When the H3PO4-aided aqueous reaction of water with the SiO2 model cluster SiF3-OSi(OH)3 that breaks the Si–O bond (3 additional explicit water molecules, 1 M etchant, associative pathway, not the lowest path found) is calculated with ωB97M-V/SMD//B3LYP-D4 (remark: this method missed its lab check; rough, as a constrained structure stands in for a saddle), the Gibbs energy barrier at 25 °C (largest rise from the reactants or any minimum reached first) is 43.9 kJ/mol. We ran r2SCAN-D4/SMD//B3LYP-D4 on the oxidation of the Si-H bond in the SiGeSn cluster model Si(SiH3)(SnH3)(OH)-H by aqueous peracetic acid (3 additional explicit water molecules, 1 M etchant, single-step oxidation, alternative to the lowest pathway found) (remark: this method missed its lab check) and found that its Gibbs energy barrier at 25 °C (largest rise from the reactants or any minimum reached first) is 62.7 kJ/mol. We ran ωB97M-V/SMD//B3LYP-D4 on aqueous-phase Si–N bond scission via acidic hydrolysis with H3O⁺ at the Si(NH2)2-NH site of a Si(NH2)2NH(SiH2NH)2 ring cluster representing silicon nitride (3 added explicit waters, c(etchant) = 1 mol/L, along the associative path) (remark: this method missed its lab check; probably overstates the barrier, as another protonated group would leave first; another path, with a much lower barrier, may be taken instead; ωB97M-V's Si-N barriers are far below those from measured etch rates) and found that its Gibbs energy barrier at 25 °C (largest rise from the reactants or any minimum reached first) is 68.9 kJ/mol and its log10 of the Eyring rate per bond in s⁻¹ (25 °C, 1 mol/L of etchant) is 0.7. We ran ωB97M-V/C-PCM//B3LYP-D4 on the aqueous cleavage of the Si-Sn bond of SiF3-SnH3 (a cluster model of SiGeSn) by HF (3 further explicit waters, etchant at 1 mol/L, associative path) (remark: this method missed its lab check) and found that its Gibbs energy barrier at 25 °C (largest rise from the reactants or any minimum reached first) is 66.5 kJ/mol and its log10 of the Eyring rate per bond in s⁻¹ (25 °C, 1 mol/L of etchant) is 1.1. When water-induced Si–H scission in the Si model cluster SiH(SiH3)2-H under aqueous conditions (no further explicit waters, etchant at 1 mol/L, direct path with no adduct) is calculated with ωB97M-V/SMD//B3LYP-D4 (remark: this method missed its lab check), the Gibbs energy barrier at 25 °C (largest rise from the reactants or any minimum reached first) is 179.6 kJ/mol and the log10 of the Eyring rate per bond in s⁻¹ (25 °C, in pure water) is -18.7. When the aqueous reaction in which ethaneperoxoic acid oxidizes Si(OH)2F-H at its Si–H bond (explicit solvation by 3 extra waters, 1 molar etchant, oxidation in more than one elementary step) is calculated with LC-ωPBE-D3(BJ)/SMD//B3LYP-D4 (remark: this method missed its lab check), the Gibbs energy barrier at 25 °C (largest rise from the reactants or any minimum reached first) is 112.2 kJ/mol and the log10 of the Eyring rate per bond in s⁻¹ (25 °C, 1 mol/L of etchant) is -6.9. We ran ωB97M-V/C-PCM//B3LYP-D4 on the aqueous cleavage of the Si-O bond of Si(OH)2-O in the ring Si(OH)2O(Si(OH)2O)2 (a cluster model of strained SiO2) by HF2⁻ (3 additional explicit water molecules, 1 M etchant, associative pathway, not the lowest path found) (remark: this method missed its lab check; a structure keeps a stray imaginary mode) and found that its Gibbs energy barrier at 25 °C (largest rise from the reactants or any minimum reached first) is 49.9 kJ/mol. When the aqueous cleavage of the Si-O bond of Si(OH)2F-OSi(OH)3 (a cluster model of SiO2) by water (3 further explicit waters, in pure water, an alternative to the lowest path found, associative path) is calculated with LC-ωPBE-D3(BJ)/SMD//B3LYP-D4 (remark: this method missed its lab check), the Gibbs energy barrier at 25 °C (largest rise from the reactants or any minimum reached first) is 54.5 kJ/mol. When neutral aqueous hydrolysis of Sn(OH)3–OSn(OH)3 (a cluster mimicking SnO2) at the Sn–O bond (1 further explicit water, in pure water, hydrolysis) is calculated with r2SCAN-D4/SMD//B3LYP-D4 (remark: this method missed its lab check; the metal has fewer neighbors than in many solids, so may react far more easily than its film; the metal may hold too few waters; ωB97M-V's barriers on metals are below measured ones; forms with a further bridge, which can be much lower, were left out), the Gibbs energy barrier at 25 °C (largest rise from the reactants or any minimum reached first) is 33.4 kJ/mol and the log10 of the Eyring rate per bond in s⁻¹ (25 °C, in pure water) is 6.9. We ran r2SCAN-D4/SMD//B3LYP-D4 on the SiH2(OH)-SiH2SiH3 + HO2⁻ reaction in water (Si–Si bond oxidation, silicon cluster model) (explicit solvation by 3 extra waters, 1 molar etchant, oxidation in more than one elementary step) (remark: this method missed its lab check) and found that its Gibbs energy barrier at 25 °C (largest rise from the reactants or any minimum reached first) is 30.0 kJ/mol and its log10 of the Eyring rate per bond in s⁻¹ (25 °C, 1 mol/L of etchant) is 7.5. When hydrolytic Si–Si cleavage by solvent water at a SiH2-Si edge position of the H-passivated Si10 cage mimicking Si(100) (+3 explicit H2O, pure H2O, associative, not the lowest path found) is calculated with ωB97M-V/C-PCM//B3LYP-D4 (remark: this method missed its lab check; rough, as a constrained structure stands in for a saddle), the Gibbs energy barrier at 25 °C (largest rise from the reactants or any minimum reached first) is 138.9 kJ/mol. When the aqueous cleavage of the Si-N bond of Si(SiH3)(NH2)2-NHSiH3 (a cluster model of silicon-rich nitride) by F⁻ (3 added explicit waters, c(etchant) = 1 mol/L, along the associative path) is calculated with ωB97M-V/SMD//B3LYP-D4 (remark: this method missed its lab check; the vibrations don't confirm a saddle; ωB97M-V's Si-N barriers are far below those from measured etch rates), the Gibbs energy barrier at 25 °C (largest rise from the reactants or any minimum reached first) is 76.7 kJ/mol, the log10 of the Eyring rate per bond in s⁻¹ (25 °C, 1 mol/L of etchant) is -0.7 and the log10 of the second-order Eyring rate constant per bond in L mol⁻¹ s⁻¹ (25 °C, dilute limit) is -0.7.